Calculated properties

atomistic model 3 of SiO<sub>2</sub> on the basal planes of 4H-SiC, C atom (bonded to 4 Si at 1.86 to 1.90 Å; 0.7 Å into the 4H-SiC from the interface at the C face (000-1) of 4H-SiC) in a stack; PBEsol ΔSCF on HSE06 geometries (remark: atoms' shifts narrowly missed their lab check; one small model of the interface); C 1s chemical shift from the average binding energy in the bulk-like region of the 4H-SiC 0.29 eV; initial-state C 1s core-level BE shift with the mean line inside the 4H-SiC taken as zero 0.10 eV; final-state contribution to the C 1s core-level shift relative to the mean line inside the 4H-SiC 0.19 eV
adsorbate-free Co(0001), C atom (bonded to 3 H and N; one of 4 alike) of intact adsorbed SiMe2(NMe2)2, coverage = 1.19/nm2; PBEsol ΔSCF on r2SCAN+rVV10 geometries (remark: not checked against measurements; the hole is probably overscreened in this small cell); binding-energy shift ΔE<sub>B</sub> of the C 1s level from that of C bound to 3 H and N in gaseous (CH3)2Si[N(CH3)2]2 after addition of the adsorbate-free surface's work function φ -0.24 eV
4H-carborundum, Cl replacing C (Cl<sub>C</sub>), 4H polytype, charge +3, on the C site with 4 Si at 1.89 Å, atom: C with 4 Si at 1.82 to 1.91 Å, 3.2 Å from the defect; PBEsol ΔSCF on r2SCAN geometries (remark: such values missed their lab check); C 1s core-level shift relative to the same site in the perfect crystal 1.33 eV; C 1s BE shift referenced to the mean over C sites in the pristine host 1.30 eV
clean NiSi(010) surface (indexed in Pnma with b as the shortest axis), C atom (in C2H5; bonded to 2 H and C, and to Si of the surface; one of 2 alike) of reacted GaEt3 (split into C2H5Ga (on Ni) and 2 × C2H5 (on Si)), coverage = 0.89/nm2; RPBE ΔSCF on r2SCAN+rVV10 geometries (remark: not checked against measurements; the thin slab distorts; the surface is metastable, as it has a lower form; other products may be lower); core-level C 1s binding-energy shift (relative to C bonded to 2 H, C and Ga in gaseous GaEt3, after adding the adsorbate-free surface's work function) -1.13 eV
adsorbate-free Ru(0001), C atom (bonded to 3 H and N; one of 8 alike) of intact adsorbed Zr(NMe2)4, coverage = 0.99/nm2; r2SCAN ΔSCF on r2SCAN+rVV10 geometries (remark: not checked against measurements); C 1s core-level shift with respect to C bound to 3 H and N in gaseous TDMAZ after adding the adsorbate-free surface's work function -0.42 eV; initial-state part of the C 1s shift (relative to C bonded to 3 H and N in gaseous Zr(NMe2)4, after adding the adsorbate-free surface's work function) 1.99 eV; final-state (screening) part of the C 1s shift (relative to C bonded to 3 H and N in gaseous Zr(NMe2)4, after adding the adsorbate-free surface's work function) -2.41 eV
Ir(111)-(2×2)-O (θ = 1/4, fcc sites), C atom (in C10H9Ru; bonded to 2 C and Ru, and to Ir of the surface) of the adsorbed product of the step RuCp2 → C10H9Ru* + H* (RuCp2 dissociates at a C-H bond of a ring), coverage = 0.98/nm2; r2SCAN ΔSCF on r2SCAN+rVV10 geometries (remark: not checked against measurements; the product may have lower forms); C 1s CLS (reference: C bonded to H, 2 C and Ru in RuCp2 gas, adsorbate-free surface WF added) -0.79 eV; initial-state part of the C 1s shift (relative to C bonded to H, 2 C and Ru in gaseous RuCp2, after adding the adsorbate-free surface's work function) 1.91 eV; final-state (screening) part of the C 1s shift (relative to C bonded to H, 2 C and Ru in gaseous RuCp2, after adding the adsorbate-free surface's work function) -2.70 eV
Cl-terminated Si(100)-(2×1) (one Cl per dimer atom), C atom (bonded to 3 H and N; one of 2 alike) of intact adsorbed 1,3-dimethylimidazol-2-ylidene, coverage = 0.85/nm2; PBEsol ΔSCF on r2SCAN+rVV10 geometries (remark: not checked against measurements; a bond of the surface opens); core-level C 1s binding-energy shift (relative to C bonded to 3 H and N in gaseous IMe) -0.54 eV
(111) face of TiN with a full O adlayer, one-third H-capped, occupying the positions of the missing next N layer, C atom (bonded to H and 2 C; one of 5 alike) of intact adsorbed benzaldehyde, coverage = 1.08/nm2; PBEsol ΔSCF on r2SCAN+rVV10 geometries (remark: not checked against measurements; an idealized termination; a bond of the surface opens); core-level C 1s binding-energy shift (relative to C bonded to H and 2 C in gaseous benzaldehyde, 1.38 and 1.40 Å from its heavy neighbours, after adding the adsorbate-free surface's work function) -2.75 eV